First-principles data

Calculations on Ag5Pt2 (space group I4/mmm, no. 139) with r2SCAN yield an electronic density of states near the Fermi level (within about 0.2 eV) of 0.547 states/eV per atom, a G_Hill of 40.05 GPa, an E_Hill of 109.4 GPa, an elastic modulus C11 of 216.3 GPa, an elastic modulus C12 of 84.51 GPa and an elastic modulus C13 of 115.1 GPa.
Calculations on SnZnO2 (space group P4mm, no. 99) with rev-vdW-DF2 yield an electronic density of states near the Fermi level (within about 0.4 eV) of 0.128 states/eV per atom.
With SCAN+rVV10, we obtain for BaTa4O6 (space group P4/mmm) an electronic density of states near the Fermi level (within about 0.4 eV) of 0.181 states/eV per atom.
Calculations on Cd2AlNS2 (space group Cmc21, no. 36) with evGW0@PBEsol yield a calculated VBM–CBM gap of 2.55 eV.
With PET-OMAD-S (machine-learned potential), we obtain for Ba4SbI5 (space group Immm) a frequency of the lowest Γ-point optical mode (negative values denote imaginary frequencies) of 19.31 cm-1.
With HSE06+D3(BJ), we obtain for C14H12N2O4 (space group P-1, no. 2) a calculated VBM–CBM gap of 4.03 eV.
With r2SCAN, we obtain for MgBeSi2As4 (space group I-4) a directional harmonic mean hole mass ⟨1/mh*⟩⁻¹ of 0.270 mₑ.
Calculations on Sc6Bi2SbS3 (space group C2/m, no. 12) (in the unit cell of Sc6Bi2SbSe3) with PBEsol yield an electronic density of states near the Fermi level (within about 0.4 eV) of 0.537 states/eV per atom.
With HSE06, we obtain for Ba4TeSI2 (space group Imma) (remark: doubtful: it includes the strain energy of another functional's geometry) an E_form of -1.85 eV/atom.
With SevenNet-l3i5 (machine-learned potential), we obtain for FeNi5 (space group Cmmm, no. 65) a G_Hill of 76.95 GPa, an E_Hill of 204.0 GPa, a νH of 0.325, a polycrystalline longitudinal sound velocity of 5.794 km/s, a S-wave velocity of the polycrystalline material of 2.949 km/s and a θD from elastic constants of 443.4 K.
With SevenNet-l3i5 (machine-learned potential), we obtain for Co3Ni (space group Pmmn, no. 59) a G_Hill of 71.34 GPa, an E_Hill of 184.3 GPa, a νH of 0.291, a polycrystalline longitudinal sound velocity of 5.178 km/s, a S-wave velocity of the polycrystalline material of 2.809 km/s and a θD from elastic constants of 422.0 K.
Calculations on ZnPb2S2Se (space group C2, no. 5) with HSE06@PBE yield a calculated minimum direct energy gap of 1.305 eV.
With r2SCAN, we obtain for Ca2Fe2Ge2N (space group C2/m, no. 12) an electronic density of states near the Fermi level (within about 0.2 eV) of 0.446 states/eV per atom.
With PET-OMat-S (machine-learned potential), we obtain for Ga2Al4N3As3 (space group Cm, no. 8) (uniaxial strain ε = +2% along [010]) an average volume per atom of 16.5 Å^3/atom.
Calculations on KU2S6 (space group Immm, no. 71) with MS-B86bl (remark: doubtful: the k-mesh, or the interpolation on it, may be too coarse) yield a magnetization M of 0.39 μB/atom.
Calculations on MgZnC (space group P42/mmc, no. 131) with r²SCAN0 yield an energy at which optical absorption first reaches 10 per micrometre of 2.688 eV, a reflectance at 589 nm of 30.14 %, a refractive index at 589 nm of 3.425, an optical constant k at λ = 589 nm of 0.172, a refractive index at 193 nm of 2.590 and an optical constant k at λ = 193 nm of 2.007.